At the HISS level, interstitial H near the interface of SiO2 on Si0.75Ge0.25(001) strained to Si (0.9 Å into the Si0.75Ge0.25 from interface 2, bonded to 2 Si at charge +1, bonded to 1 Si at charge -1) (remark: one site in one model; the same calculation in HSE06 missed its lab check) shows an ε(+1/-1) − E_VBM, Si0.75Ge0.25 of 0.82 eV.

According to r²SCAN-D4//ωB97X-D3(BJ), the gas-phase dissociative ionization e⁻ + SiH3Me → SiH3 + CH3⁺ + 2 e⁻ (remark: not checked against measurements) has a 0 K thermochemical limit for the reaction of 13.60 eV.

According to r²SCAN-D4/SMD//B3LYP-D4, Si-H bond cleavage in Si(GeH3)F2-H (SiGe cluster model) by aqueous HF (1 M etchant, 3 more waters treated explicitly, associative channel) (remark: this method missed its lab check) has a ΔGRC relative to isolated reactants (T = 25 °C) of 27.2 kJ mol⁻¹, a G(adduct intermediate) − G(separated reactants) at 25 °C of 11.5 kJ mol⁻¹, a ΔG‡ of TS2 (Si–H scission with H transfer, 25 °C) measured from the separated reactants of 34.3 kJ mol⁻¹ and a free energy of the product complex with respect to the isolated reactants at 25 °C of -80.9 kJ mol⁻¹.

At the RPBE level, B segregant at the coincidence interface between Cu(111) and β-Si3N4(0001) (one solute per 0.50 nm² of interface, lattice-matched at 9:1 surface cells with a 0° twist, mismatch strain of -0.3% and -0.3% taken up by Si3N4) (remark: not checked against measurements; an idealized interface, with no sites tried inside the Si3N4) shows a ΔE_seg for the lowest-energy segregation site, bulk Cu interstitial reference (negative = attractive) of -0.91 eV.